DFT results

- In5GaNAs5 (P1, no. 1), neutral vacancy on the As sublattice (VAs) (site 4 of 5), 24-atom cell: r2SCAN+rVV10 (remark: doubtful) cell spin magnetic moment 0.301 μ_B, maximum local spin moment 0.025 μ_B
- 2H-AgNiO2 (P63/mmc, no. 194), neutral F at an interstitial site (F(i)), 32-atom cell, from the pure elements: r2SCAN+rVV10 (remark: doubtful: it includes the strain energy of another functional's geometry) defect formation enthalpy ΔHf 0.65 eV
- Sr2SiO4 (Fddd, no. 70), (010) facet, 5.1 Å film: GW (G₀W₀@r2SCAN) theoretical min. direct gap 5.532 eV
- TiWCr2N2 (P4mm): r2SCAN+rVV10 E_f -0.74 eV per atom
- Sr2N2Cl (C2/c, no. 15), (010) facet, 6.1 Å film: DFT-r2SCAN theoretical bandgap 0.00 eV
- HfZr2S2Te2Se2 (Cm): HSE12s theoretical bandgap 0.00 eV
- LiCa2Y3S6 (C2/m): WC E_f -2.27 eV per atom
- AuCuInSn3 (P3m1, no. 156): DFT-r2SCAN density of states within about 0.4 eV of the Fermi energy 0.370 states/eV per atom
- Co3NiGe8 (C2): PBEsol+DMFT largest persistent d-electron local moment in the paramagnet 0.085 μ_B, instantaneous d-shell moment (maximum over sites) 1.352 μ_B
- ZrMn2P2 (I4/mmm), (100) surface, 7.6 Å film: DFT-r2SCAN (remark: doubtful) workfunction 4.49 eV
- BaOsFeO6 (P312, no. 149), neutral Os interstitial (Os(i)), 27-atom cell: DFT-r2SCAN (remark: doubtful) displacement d_max of the most displaced host atom 0.766 Å
- Bi4Sb2S2Te7 (P1, no. 1), Sn atom occupying a Bi lattice site (SnBi) (site 3 of 4), 1 in 8: MACE-MPA-0+D3(BJ) (machine-learned potential) substitutional energy -0.04 eV